Formula & Symmetry & System & Method & Lowest photon energy hν with α ≥ 10 μm⁻¹ [eV] & Reflectance at 589 nm [%] & 589 nm refractive index & 589 nm extinction coefficient & 193 nm refractive index & 193 nm extinction coefficient \\
\hline
SiC2N4 & Pn-3m & - & r²SCAN+rVV10 & 4.905 & 6.699 & 1.698 & 0.000 & 1.678 & 1.290 \\
Sc5Ga3N8 & C222 & - & HSE06 & 3.415 & 24.22 & 2.938 & 0.000 & 2.840 & 1.439 \\
PbLaBiZrO6 & R3 & - & GGA-PBEsol & 3.308 & 20.55 & 2.658 & 0.000 & 2.019 & 1.863 \\
calcium bismuth hafnium oxide CaBi2HfO6 & P-6m2 & - & mBEEF & 3.038 & 19.02 & 2.545 & 0.060 & 1.893 & 1.453 \\
K2CAs2 & I4/mmm & - & HSE06 & 2.158 & 27.41 & 3.172 & 0.271 & 1.942 & 0.989 \\
Cu2ZnSiS4 & Pmn21 & +1.5% uniaxial strain along [001] & r²SCAN & 3.168 & 23.59 & 2.888 & 0.050 & 2.581 & 1.591 \\
ordered In0.5Al0.5Cl3 & C2 & uniaxially strained by +1% along [100] & r²SCAN+D3(BJ) & 4.748 & 9.357 & 1.881 & 0.000 & 2.089 & 0.274 \\
yttrium cesium oxide YCsO2 & P6_3/mmc & - & GGA-PBEsol & 3.414 & 13.04 & 2.129 & 0.053 & 2.039 & 0.843 \\
ordered SnS0.5Te0.5 & Amm2 & - & SCAN+rVV10 & 0.728 & 56.02 & 3.521 & 3.403 & 0.912 & 1.872 \\
Al2PN & Amm2 & - & r²SCAN & 2.737 & 25.24 & 2.980 & 0.324 & 2.310 & 2.516 \\
ordered Cd0.5Zn0.5Te & P-4m2 & uniaxially strained by +2% along [110] & GGA-PBEsol & 2.157 & 33.14 & 3.664 & 0.411 & 1.160 & 2.280 \\
Na2LiSbSe4 & I-4 & - & HSE06 & 3.053 & 16.96 & 2.401 & 0.000 & 1.927 & 1.605 \\